DFT-r2SCAN predicts that YPd3Zn2 in P63/mmc has an absorption cross section per unit volume of a small sphere in water from 400 to 700 nm of 26 μm²/μm³ and an absorption cross section per unit volume of a small sphere in water from 700 to 1350 nm of 4.5 μm²/μm³.
DFT-r2SCAN predicts that RhIn₃ in Cmcm has a wavelength of the dip in R(λ) of 610 nm and a reflectivity at the bottom of the spectral dip of 53 %.
DFT-r2SCAN gives Nb₂VW₂Mo₄ in C2/m a nearest-neighbour spacing d(Mo–Mo) of 2.69 Å, a nearest-neighbour bond length d(Nb–V) of 2.71 Å and a nearest-neighbour bond length d(W–Mo) of 2.72 Å.
r²SCAN+U predicts that Ba₂TaWO₆ in Fm-3m has a net magnetization of 0.00 Bohr magnetons per atom.
DFT-r2SCAN predicts that Mg₂Ni₂₁P₆ in Fm-3m has an ε″ (interband, 0.5 eV) of 65, an ε″ (interband, 0.75 eV) of 58, an ε″ (interband, 1 eV) of 42, an ε″ (interband, 1.25 eV) of 37, an ε″ (interband, 1.5 eV) of 27 and an ε″ (interband, 2 eV) of 16.
r²SCAN+rVV10 predicts that SrRuB in P4/nmm has a g(EF) of 0.58 per eV per atom.
DFT-r2SCAN gives Fe5Co3 in R-3m a wavelength of the dip in R(λ) of 420 nm and a reflectivity at the bottom of the spectral dip of 51 %.
DFT-r2SCAN predicts that LaCu₂Ga₅ in Immm (remark: metallic, and in good metals electrons carry most of the heat) has a B/G ratio of 1.80, a longitudinal elastic wave velocity (vl) of 4.59 km/s, a transverse speed of sound of 2.59 km/s, a mean acoustic wave velocity of 2.88 km/s, a θD of 331 K and a κL,min of 0.81 W/mK.
DFT-r2SCAN predicts that IrCu₂ in C2/m has a V/N of 12.6 Å^3/atom.
DFT-r2SCAN gives Y₃AsSe₂ in Immm a real relative permittivity (n² − k²) at 633 nm of -0.36 and an absorptive part ε2 of the complex permittivity for 633 nm light of 1.5.
DFT-r2SCAN predicts that Mg₃Ag₂Au in P4/mmm has a V/N of 17.9 Å^3/atom.
DFT-r2SCAN predicts that Mg₄PtSn in C2/c has a C46 of 0.6 GPa.
DFT-r2SCAN gives Co3Ir2 in C2/m a V/N of 12.5 Å^3/atom.
r²SCAN+U shifted to the HSE06 gap gives Fe7(PO4)6 in P-1 a refractive index at 589 nm for light polarized at 45° to b of 1.86, an index of refraction at 30° to the a-axis for a wavelength of 589 nm of 1.91 and a refractive index at 589 nm for light polarized at 46° to b of 1.93.
r²SCAN shifted to the HSE06 gap predicts that CaYCuSe₃ in Cmcm has a refractive index for 589 nm light polarised parallel to the a-axis of 2.86, a n (E ∥ b, λ = 589 nm) of 2.80 and a refractive index along the c axis at 589 nm of 2.84.
DFT-HSE06 predicts that Ca₂CeThN₄ in P2/m has a calculated Eg (direct) of 2.20 eV, a calculated band gap including spin-orbit coupling of 1.95 eV and a calculated direct band gap with SOC of 1.95 eV.